Simulation summary

Crystal	Space group	Functional	Remark	ΔE<sub>f</sub> [eV per atom]
ordered Cd<sub>0.5</sub>Zn<sub>0.5</sub>Se	P-4m2	DFT-LDA	-	-0.58
TaIrNiAl	P4mm	GGA-PBE	doubtful: it includes the strain energy of another functional's geometry	-0.60